Calculated properties

LaAuAl3 [I4mm], r²SCAN geometry / r²SCAN+SOC + Boltzmann transport with a constant relaxation time (remark: the same calculation in r2SCAN missed its lab check on Hall coefficients for a constant mean free path) / ordinary weak-field Hall coefficient at 295 K (negative if electron-like) (field along a): 1.64 ×10⁻¹⁰ m³/C / ordinary weak-field Hall coefficient at 295 K (negative if electron-like) (field along c): 0.192 ×10⁻¹⁰ m³/C / ordinary weak-field Hall coefficient at 295 K (negative if electron-like) (averaged over directions): 1.16 ×10⁻¹⁰ m³/C
cubic CaAuBi, r²SCAN geometry / r²SCAN + Boltzmann transport with a constant relaxation time (remark: this method missed its lab check on Hall coefficients for a constant mean free path; without dispersion, so weakly bound layers or chains may lie too far apart) / ordinary weak-field Hall coefficient at 295 K (negative if electron-like): -52.4 ×10⁻¹⁰ m³/C
NiAs-type RhTe, r²SCAN geometry / HSE06 + Boltzmann transport with a constant relaxation time (remark: the same calculation in r2SCAN missed its lab check on Hall coefficients for a constant mean free path; the mean Hall coefficient's sign depends on the scattering that is assumed) / ordinary weak-field Hall coefficient at 295 K (negative if electron-like) (field along a): 1.38 ×10⁻¹⁰ m³/C / ordinary weak-field Hall coefficient at 295 K (negative if electron-like) (field along c): -2.30 ×10⁻¹⁰ m³/C / ordinary weak-field Hall coefficient at 295 K (negative if electron-like) (averaged over directions): 0.153 ×10⁻¹⁰ m³/C
MgZn2-type CaCd2, r²SCAN geometry / r²SCAN+SOC + Boltzmann transport with a constant mean free path (remark: the same calculation in r2SCAN missed its lab check) / ordinary weak-field Hall coefficient at 295 K (negative if electron-like) (field along a): 11.7 ×10⁻¹⁰ m³/C / ordinary weak-field Hall coefficient at 295 K (negative if electron-like) (field along c): 2.25 ×10⁻¹⁰ m³/C / ordinary weak-field Hall coefficient at 295 K (negative if electron-like) (averaged over directions): 8.55 ×10⁻¹⁰ m³/C
Lu5Ni2In4 [Pbam], DFT-r2SCAN optimised structure, c0 < a0 < b0 / PBEsol + Boltzmann transport with a constant mean free path (remark: the same calculation in r2SCAN missed its lab check; so anisotropic that a polycrystal's value can lie far from the mean) / ordinary weak-field Hall coefficient at 295 K (negative if electron-like) (field along a): -4.79 ×10⁻¹⁰ m³/C / ordinary weak-field Hall coefficient at 295 K (negative if electron-like) (field along b): 0.923 ×10⁻¹⁰ m³/C / ordinary weak-field Hall coefficient at 295 K (negative if electron-like) (field along c): -2.48 ×10⁻¹⁰ m³/C / ordinary weak-field Hall coefficient at 295 K (negative if electron-like) (averaged over directions): -2.12 ×10⁻¹⁰ m³/C
CaAl2Si2 [P-3m1], r²SCAN geometry / r²SCAN + Boltzmann transport with a constant relaxation time (remark: this method missed its lab check on Hall coefficients for a constant mean free path; a component's sign depends on the scattering that is assumed; may not be converged; so anisotropic that a polycrystal's value can lie far from the mean) / ordinary weak-field Hall coefficient at 295 K (negative if electron-like) (field along a): 2.66 ×10⁻¹⁰ m³/C / ordinary weak-field Hall coefficient at 295 K (negative if electron-like) (field along c): -5.89 ×10⁻¹⁰ m³/C / ordinary weak-field Hall coefficient at 295 K (negative if electron-like) (averaged over directions): -0.190 ×10⁻¹⁰ m³/C
Hg3NbF6 [P-31m], r2SCAN structure / r²SCAN + Boltzmann transport with a constant relaxation time (remark: this method missed its lab check on Hall coefficients for a constant mean free path; without dispersion, so weakly bound layers or chains may lie too far apart; the mean Hall coefficient's sign depends on the scattering that is assumed; may not be converged; so anisotropic that a polycrystal's value can lie far from the mean; numerically unsure, as it hardly conducts in one direction) / ordinary weak-field Hall coefficient at 295 K (negative if electron-like) (field along a): 1.26 ×10⁻¹⁰ m³/C / ordinary weak-field Hall coefficient at 295 K (negative if electron-like) (field along c): -2.13 ×10⁻¹⁰ m³/C / ordinary weak-field Hall coefficient at 295 K (negative if electron-like) (averaged over directions): 0.132 ×10⁻¹⁰ m³/C
θ-CuGa2 [P4/mmm], r²SCAN geometry / LAK + Boltzmann transport with a constant mean free path (remark: the same calculation in r2SCAN missed its lab check; a component's sign depends on the scattering that is assumed) / ordinary weak-field Hall coefficient at 295 K (negative if electron-like) (field along a): -0.433 ×10⁻¹⁰ m³/C / ordinary weak-field Hall coefficient at 295 K (negative if electron-like) (field along c): 0.719 ×10⁻¹⁰ m³/C / ordinary weak-field Hall coefficient at 295 K (negative if electron-like) (averaged over directions): -0.049 ×10⁻¹⁰ m³/C
NiAsSe [P2_13], r²SCAN geometry / HSE06 + Boltzmann transport with a constant mean free path (remark: the same calculation in r2SCAN missed its lab check; the mean Hall coefficient's sign depends on the scattering that is assumed) / ordinary weak-field Hall coefficient at 295 K (negative if electron-like): 1.18 ×10⁻¹⁰ m³/C
W2NiP3 [C2/m], relaxed using the r2SCAN functional, b the shortest axis and a the longest / r²SCAN + Boltzmann transport with a constant mean free path (remark: this method missed its lab check; the bands' parts of the mean Hall coefficient nearly cancel, so unequal scattering could change even its sign) / ordinary weak-field Hall coefficient at 295 K (negative if electron-like) (averaged over directions): 1.28 ×10⁻¹⁰ m³/C
La2Sn5 [Cmmm], r2SCAN structure, axes a < c < b / LAK + Boltzmann transport with a constant mean free path (remark: the same calculation in r2SCAN missed its lab check; a component's sign depends on the scattering that is assumed; so anisotropic that a polycrystal's value can lie far from the mean) / ordinary weak-field Hall coefficient at 295 K (negative if electron-like) (field along a): 3.16 ×10⁻¹⁰ m³/C / ordinary weak-field Hall coefficient at 295 K (negative if electron-like) (field along b): -3.49 ×10⁻¹⁰ m³/C / ordinary weak-field Hall coefficient at 295 K (negative if electron-like) (field along c): 13.4 ×10⁻¹⁰ m³/C / ordinary weak-field Hall coefficient at 295 K (negative if electron-like) (averaged over directions): 4.34 ×10⁻¹⁰ m³/C
C15 ZrW2, r²SCAN geometry / r²SCAN + Boltzmann transport with a constant mean free path (remark: this method missed its lab check; the mean Hall coefficient's sign depends on the scattering that is assumed; the bands' parts of the mean Hall coefficient nearly cancel, so unequal scattering could change even its sign) / ordinary weak-field Hall coefficient at 295 K (negative if electron-like): -1.43 ×10⁻¹⁰ m³/C
epsilon1-Cu3Ge [Pmmn], r2SCAN structure, axes a < c < b / r²SCAN+SOC + Boltzmann transport with a constant mean free path (remark: the same calculation in r2SCAN missed its lab check) / ordinary weak-field Hall coefficient at 295 K (negative if electron-like) (field along a): 1.96 ×10⁻¹⁰ m³/C / ordinary weak-field Hall coefficient at 295 K (negative if electron-like) (field along b): 0.767 ×10⁻¹⁰ m³/C / ordinary weak-field Hall coefficient at 295 K (negative if electron-like) (field along c): 1.27 ×10⁻¹⁰ m³/C / ordinary weak-field Hall coefficient at 295 K (negative if electron-like) (averaged over directions): 1.33 ×10⁻¹⁰ m³/C
L12 Al3Lu [Pm-3m], r²SCAN geometry / HSE06 + Boltzmann transport with a constant relaxation time (remark: the same calculation in r2SCAN missed its lab check on Hall coefficients for a constant mean free path) / ordinary weak-field Hall coefficient at 295 K (negative if electron-like): -2.56 ×10⁻¹⁰ m³/C
LiRhGa2 [Fm-3m], r2SCAN structure / r²SCAN + Boltzmann transport with a constant relaxation time (remark: this method missed its lab check on Hall coefficients for a constant mean free path) / ordinary weak-field Hall coefficient at 295 K (negative if electron-like): 1.01 ×10⁻¹⁰ m³/C
HfCoP [Pnma], r2SCAN structure, axes b < a < c / PBEsol + Boltzmann transport with a constant mean free path (remark: the same calculation in r2SCAN missed its lab check) / ordinary weak-field Hall coefficient at 295 K (negative if electron-like) (field along a): -170 ×10⁻¹⁰ m³/C / ordinary weak-field Hall coefficient at 295 K (negative if electron-like) (field along b): 23.2 ×10⁻¹⁰ m³/C / ordinary weak-field Hall coefficient at 295 K (negative if electron-like) (field along c): 120 ×10⁻¹⁰ m³/C / ordinary weak-field Hall coefficient at 295 K (negative if electron-like) (averaged over directions): -9.00 ×10⁻¹⁰ m³/C
half-Heusler MgNiBi, r²SCAN geometry / r²SCAN+SOC + Boltzmann transport with a constant mean free path (remark: the same calculation in r2SCAN missed its lab check) / ordinary weak-field Hall coefficient at 295 K (negative if electron-like): 2.46 ×10⁻¹⁰ m³/C
Sc5Rh2In4 [Pbam], DFT-r2SCAN optimised structure, c0 < a0 < b0 / r²SCAN+SOC + Boltzmann transport with a constant mean free path (remark: the same calculation in r2SCAN missed its lab check; a component's sign depends on the scattering that is assumed; so anisotropic that a polycrystal's value can lie far from the mean) / ordinary weak-field Hall coefficient at 295 K (negative if electron-like) (field along a): 0.454 ×10⁻¹⁰ m³/C / ordinary weak-field Hall coefficient at 295 K (negative if electron-like) (field along b): 1.31 ×10⁻¹⁰ m³/C / ordinary weak-field Hall coefficient at 295 K (negative if electron-like) (field along c): -5.91 ×10⁻¹⁰ m³/C / ordinary weak-field Hall coefficient at 295 K (negative if electron-like) (averaged over directions): -1.38 ×10⁻¹⁰ m³/C
cubic LuH2 / r²SCAN + Boltzmann transport with electron-phonon scattering (remark: this method missed its lab check on Hall coefficients for a constant mean free path) / ordinary weak-field Hall coefficient at 295 K (negative if electron-like): 0.115 ×10⁻¹⁰ m³/C / phonon-limited Hall mobility at 295 K: 0.85 cm²/(V s)
Zr5AlPb3 [P6_3/mcm], r²SCAN geometry / r²SCAN + Boltzmann transport with a constant mean free path (remark: this method missed its lab check; the mean Hall coefficient's sign depends on the scattering that is assumed; the bands' parts of the mean Hall coefficient nearly cancel, so unequal scattering could change even its sign; so anisotropic that a polycrystal's value can lie far from the mean) / ordinary weak-field Hall coefficient at 295 K (negative if electron-like) (field along a): -3.13 ×10⁻¹⁰ m³/C / ordinary weak-field Hall coefficient at 295 K (negative if electron-like) (field along c): 4.69 ×10⁻¹⁰ m³/C / ordinary weak-field Hall coefficient at 295 K (negative if electron-like) (averaged over directions): -0.523 ×10⁻¹⁰ m³/C
ZrNiSb [Pnma], at the r2SCAN equilibrium geometry, lattice constants ordered b < a < c / r²SCAN + Boltzmann transport with a constant relaxation time (remark: this method missed its lab check on Hall coefficients for a constant mean free path) / ordinary weak-field Hall coefficient at 295 K (negative if electron-like) (field along a): 6.79 ×10⁻¹⁰ m³/C / ordinary weak-field Hall coefficient at 295 K (negative if electron-like) (field along b): 2.93 ×10⁻¹⁰ m³/C / ordinary weak-field Hall coefficient at 295 K (negative if electron-like) (field along c): 4.17 ×10⁻¹⁰ m³/C / ordinary weak-field Hall coefficient at 295 K (negative if electron-like) (averaged over directions): 4.62 ×10⁻¹⁰ m³/C
Zr2Ag [I4/mmm] / PBEsol + Boltzmann transport with electron-phonon scattering (remark: the same calculation in r2SCAN missed its lab check on Hall coefficients for a constant mean free path) / ordinary weak-field Hall coefficient at 295 K (negative if electron-like) (field along a): 3.31 ×10⁻¹⁰ m³/C / ordinary weak-field Hall coefficient at 295 K (negative if electron-like) (field along c): 0.529 ×10⁻¹⁰ m³/C / ordinary weak-field Hall coefficient at 295 K (negative if electron-like) (averaged over directions): 2.39 ×10⁻¹⁰ m³/C / phonon-limited Hall mobility at 295 K (from the means over directions): 8.9 cm²/(V s)
Hf2Ge [I4/mcm], r²SCAN geometry / LAK + Boltzmann transport with a constant mean free path (remark: the same calculation in r2SCAN missed its lab check; so anisotropic that a polycrystal's value can lie far from the mean) / ordinary weak-field Hall coefficient at 295 K (negative if electron-like) (field along a): 0.720 ×10⁻¹⁰ m³/C / ordinary weak-field Hall coefficient at 295 K (negative if electron-like) (field along c): 13.2 ×10⁻¹⁰ m³/C / ordinary weak-field Hall coefficient at 295 K (negative if electron-like) (averaged over directions): 4.87 ×10⁻¹⁰ m³/C
Ni3Sn-type La3Al [P6_3/mmc], r²SCAN geometry / LAK + Boltzmann transport with a constant relaxation time (remark: the same calculation in r2SCAN missed its lab check on Hall coefficients for a constant mean free path; a component's sign depends on the scattering that is assumed) / ordinary weak-field Hall coefficient at 295 K (negative if electron-like) (field along a): 0.242 ×10⁻¹⁰ m³/C / ordinary weak-field Hall coefficient at 295 K (negative if electron-like) (field along c): -2.99 ×10⁻¹⁰ m³/C / ordinary weak-field Hall coefficient at 295 K (negative if electron-like) (averaged over directions): -0.834 ×10⁻¹⁰ m³/C
BaCu4As2 [R-3m], r2SCAN structure / LAK + Boltzmann transport with a constant relaxation time (remark: the same calculation in r2SCAN missed its lab check on Hall coefficients for a constant mean free path) / ordinary weak-field Hall coefficient at 295 K (negative if electron-like) (field along a): -12.0 ×10⁻¹⁰ m³/C / ordinary weak-field Hall coefficient at 295 K (negative if electron-like) (field along c): 5.04 ×10⁻¹⁰ m³/C / ordinary weak-field Hall coefficient at 295 K (negative if electron-like) (averaged over directions): -6.35 ×10⁻¹⁰ m³/C
Lu2Pd2In [P4/mbm], r²SCAN geometry / LAK + Boltzmann transport with a constant mean free path (remark: the same calculation in r2SCAN missed its lab check) / ordinary weak-field Hall coefficient at 295 K (negative if electron-like) (field along a): -1.87 ×10⁻¹⁰ m³/C / ordinary weak-field Hall coefficient at 295 K (negative if electron-like) (field along c): -5.37 ×10⁻¹⁰ m³/C / ordinary weak-field Hall coefficient at 295 K (negative if electron-like) (averaged over directions): -3.04 ×10⁻¹⁰ m³/C
shandite-type Ni3Sn2S2 [R-3m], r2SCAN structure / r²SCAN + Boltzmann transport with a constant relaxation time (remark: this method missed its lab check on Hall coefficients for a constant mean free path) / ordinary weak-field Hall coefficient at 295 K (negative if electron-like) (field along a): -9.31 ×10⁻¹⁰ m³/C / ordinary weak-field Hall coefficient at 295 K (negative if electron-like) (field along c): -13.0 ×10⁻¹⁰ m³/C / ordinary weak-field Hall coefficient at 295 K (negative if electron-like) (averaged over directions): -10.5 ×10⁻¹⁰ m³/C
NP-LaPtSn, at the r2SCAN equilibrium geometry, lattice constants ordered b < a < c / LAK + Boltzmann transport with a constant mean free path (remark: the same calculation in r2SCAN missed its lab check; the mean Hall coefficient's sign depends on the scattering that is assumed; so anisotropic that a polycrystal's value can lie far from the mean) / ordinary weak-field Hall coefficient at 295 K (negative if electron-like) (field along a): 5.01 ×10⁻¹⁰ m³/C / ordinary weak-field Hall coefficient at 295 K (negative if electron-like) (field along b): -9.42 ×10⁻¹⁰ m³/C / ordinary weak-field Hall coefficient at 295 K (negative if electron-like) (field along c): 4.39 ×10⁻¹⁰ m³/C / ordinary weak-field Hall coefficient at 295 K (negative if electron-like) (averaged over directions): -0.008 ×10⁻¹⁰ m³/C
NiAs-type PtBi / r²SCAN + Boltzmann transport with electron-phonon scattering (remark: this method missed its lab check on Hall coefficients for a constant mean free path) / ordinary weak-field Hall coefficient at 295 K (negative if electron-like) (field along a): -1.08 ×10⁻¹⁰ m³/C / ordinary weak-field Hall coefficient at 295 K (negative if electron-like) (field along c): -1.02 ×10⁻¹⁰ m³/C / ordinary weak-field Hall coefficient at 295 K (negative if electron-like) (averaged over directions): -1.06 ×10⁻¹⁰ m³/C / phonon-limited Hall mobility at 295 K (from the means over directions): 9.3 cm²/(V s)
Zr3In [Pm-3m] / PBEsol + Boltzmann transport with electron-phonon scattering (remark: the same calculation in r2SCAN missed its lab check on Hall coefficients for a constant mean free path) / ordinary weak-field Hall coefficient at 295 K (negative if electron-like): 1.25 ×10⁻¹⁰ m³/C / phonon-limited Hall mobility at 295 K: 4.4 cm²/(V s)
FeB-type YPt [Pnma], r2SCAN structure, axes b < c < a / r²SCAN+SOC + Boltzmann transport with a constant relaxation time (remark: the same calculation in r2SCAN missed its lab check on Hall coefficients for a constant mean free path; a component's sign depends on the scattering that is assumed) / ordinary weak-field Hall coefficient at 295 K (negative if electron-like) (field along a): 1.62 ×10⁻¹⁰ m³/C / ordinary weak-field Hall coefficient at 295 K (negative if electron-like) (field along b): -2.65 ×10⁻¹⁰ m³/C / ordinary weak-field Hall coefficient at 295 K (negative if electron-like) (field along c): 1.36 ×10⁻¹⁰ m³/C / ordinary weak-field Hall coefficient at 295 K (negative if electron-like) (averaged over directions): 0.111 ×10⁻¹⁰ m³/C
BaSn3 [P63/mmc], r2SCAN structure / LAK + Boltzmann transport with a constant relaxation time (remark: the same calculation in r2SCAN missed its lab check on Hall coefficients for a constant mean free path; so anisotropic that a polycrystal's value can lie far from the mean) / ordinary weak-field Hall coefficient at 295 K (negative if electron-like) (field along a): -0.330 ×10⁻¹⁰ m³/C / ordinary weak-field Hall coefficient at 295 K (negative if electron-like) (field along c): -24.5 ×10⁻¹⁰ m³/C / ordinary weak-field Hall coefficient at 295 K (negative if electron-like) (averaged over directions): -8.40 ×10⁻¹⁰ m³/C